DFT results

Q: What does DFT (PBE) give for tetragonal ordered Hf0.5Zr0.5O2 (space group P-4m2, no. 115) (+1.2% biaxial strain parallel to (001))?
A: The energy relative to the unstrained structure is 5.281 meV atom⁻¹ and the mean in-plane stress σ∥ (positive = tensile) is 6.272 GPa.

Q: What does LDA (VWN) give for trigonal GeSe2 (space group P-3m1, no. 164)?
A: The density of states N(E) averaged over approximately EF ± 0.2 eV is 0.342 states/eV per atom and the mean magnitude of the group velocity on the Fermi surface is 3.386 10⁵ m/s.

Q: What does DFT (PBEsol) give for orthorhombic Sn2CGe (space group Pmm2, no. 25) (pressure: 3 GPa)?
A: The a-axis lattice constant is 3.210 angstrom, the b-axis lattice constant is 4.278 angstrom, the lattice constant c is 5.929 angstrom, the mass density is 6.568 g/cm³, the mean nearest-neighbour distance is 2.209 angstrom and the d_min(C–first shell) is 1.965 angstrom.

Q: What does PET-OMAD-S (machine-learned potential) give for orthorhombic WTi3Si2Ge2 (space group Pmm2, no. 25)?
A: The atomic volume is 15.0 A^3/atom.

Task: estimate the DFT (PBE) result for orthorhombic ordered W0.5Mo0.5O3 (space group Cmm2, no. 35) (relaxed from Cmm2 form 2) (remark: doubtful: a label or description may not fit the structure that was computed).
Answer: relative energy E_rel with Cmm2 (form 1) taken as zero 0.000 meV atom⁻¹

Q: What does PBEsol+U give for orthorhombic Ti2N2FBr (space group Pmm2, no. 25)?
A: The orientationally averaged effective hole mass (harmonic average) is 0.355 m0.

Q: What does DFT (r2SCAN) give for tetragonal Hf2ZrSnS8 (hafnium zirconium tin sulfide) (space group I-42m, no. 121)?
A: The mass density is 5.490 g/cm³, the mean nearest-neighbour distance is 2.480 angstrom, the a-axis lattice constant is 6.179 angstrom, the lattice constant c is 13.05 angstrom and the average first-shell bond length around the S site is 2.565 angstrom.

Q: What does SevenNet-l3i5 (machine-learned potential) give for Pb2TiMnO6 (space group Fm-3m) (remark: not the ground state)?
A: The lowest Γ-point phonon frequency excluding acoustic modes (imaginary reported as negative) is -94.04 cm⁻¹.

Task: estimate the GFN1-xTB (tight binding) result for Ge7Si3 (space group R3m).
Answer: lowest Γ-point phonon frequency excluding acoustic modes (imaginary reported as negative) 43.32 cm⁻¹

Task: estimate the DFT (PBE) result for rhombohedral ordered In0.8Al0.2P (space group R3m, no. 160) (biaxially strained by +2.4% in the (10-10) plane, cell otherwise fixed).
Answer: electron effective mass 0.05 m0

Q: What does DFT (r2SCAN) give for monoclinic TiGeSiO6 (space group P2, no. 3) (under uniaxial strain of -3.6% in the [001] direction) (remark: doubtful)?
A: The electron effective mass is 3.57 m0.

Q: What does DFT (PBEsol) give for cubic Pd-Pt compound PdPt3 (space group Pm-3m, no. 221)?
A: The Poisson's ratio (Voigt–Reuss–Hill average) is 0.378, the longitudinal wave velocity of the polycrystalline aggregate is 4.349 km s⁻¹, the transverse sound velocity vt of the polycrystalline aggregate is 1.930 km s⁻¹ and the Debye temperature from elastic wave velocities is 263.7 K.

Q: What does DFT-LDA give for tetragonal Pt-Ni-Cu compound Pt2NiCu9 (space group P4/mmm, no. 123) (-2% biaxial strain parallel to (110)) (remark: doubtful)?
A: The density of states N(E) averaged over approximately EF ± 0.4 eV is 0.438 states/eV per atom.

Q: What does rev-vdW-DF2 give for Sn2Ta4C3Ge3 (space group P3m1)?
A: The density of states N(E) averaged over approximately EF ± 0.4 eV is 0.582 states/eV per atom.

Task: estimate the DFT (r2SCAN) result for tetragonal NaAgSc2Te4 (sodium silver scandium telluride) (space group P4/mmm, no. 123).
Answer: lowest Γ-point phonon frequency excluding acoustic modes (imaginary reported as negative) -38.77 cm⁻¹

Q: What does MACE-MPA-0+D3(BJ) (machine-learned potential) give for tetragonal KYSi2O6 (space group I-42m, no. 121)?
A: The bulk modulus B0 is 228 GPa.